Simulation summary

When a surface Ru atom (bonded to 6 Al and 4 Ru, and to 2 C of the adsorbate; 0.1 Å above the adsorbate-free surface's top heavy atom) beside intact adsorbed acetylacetone (enol) on pristine RuAl(110) (1.00 nm⁻² coverage) is calculated with r2SCAN+rVV10, the distance from Ru to its nearest bonded Al neighbour is 2.49 Å, the max. Ru-Al bond distance is 2.79 Å, the minimum Ru–Ru bond length is 2.91 Å, the longest Ru-Ru bond distance is 3.08 Å and the Ru(surface)-C(adsorbate) bond distance is 2.16 Å.